DFT results

| compound | symmetry | case | theory | remark | result |
|---|---|---|---|---|---|
| hafnon (hafnium(IV) silicate) | - | Cu at an interstitial site (Cuᵢ) | r2SCAN with HSE06 band edges | a lower state may be missing; the carriers may be the host's own; such peaks were too low in GaN | PL peak position for radiative hole capture by the -1 charge state 2.80 eV |
| Al₂SbAs | #115 | P at an interstitial site (Pᵢ), ordered phase of the alloy | r2SCAN+rVV10 with HSE06 band edges | a lower state may be missing; such peaks were too low in GaN | PL peak position for radiative hole capture by the -1 charge state 0.52 eV |
| rhombohedral lanthanum aluminium oxide | #167 | Li on the La site (Li_{La}) | r2SCAN with HSE06 band edges + a polaron self-interaction correction | such peaks were too low in GaN | luminescence peak if a centre of charge -1 captures an electron radiatively 3.32 eV |
| CuAu-I Ga0.5Al0.5As | - | substitutional bromine impurity at the arsenic site, an ordered alloy | r2SCAN with HSE06 band edges | a charge may not be stable; such peaks were too low in GaN | PL peak position for radiative hole capture by the +1 charge state 0.89 eV |
| Ga3AlP4 | P-43m | Ba on Ga's site, an ordered alloy | r2SCAN with HSE06 band edges | such peaks were too low in GaN; this method missed its lab check on levels | luminescence peak if a centre of charge 0 captures an electron radiatively 0.92 eV |
| Zn2SnO4 | P4122 | As on Zn's site, on the 4a site with 6 O neighbours at a mean 2.13 Å | r2SCAN with HSE06 band edges | such peaks were too low in GaN | PL peak position for radiative hole capture by the +1 charge state 0.79 eV |
| lead zirconate titanate 50/50 (Pb₂ZrTiO₆) | #160 | Au at an interstitial site (Auᵢ) | r2SCAN with HSE06 band edges | a lower state may be missing; such peaks were too low in GaN | luminescence peak if a centre of charge +3 captures an electron radiatively 0.98 eV |
| magnesium zinc selenide (MgZn₇Se₈) | #216 | Co on the Zn site (Co_{Zn}), chemically ordered alloy, 4b site, 4 Se neighbors, mean bond length 2.47 Å | r2SCAN with HSE06 band edges | such peaks were too low in GaN; this method missed its lab check on levels | PL peak position for radiative hole capture by the -1 charge state 2.11 eV |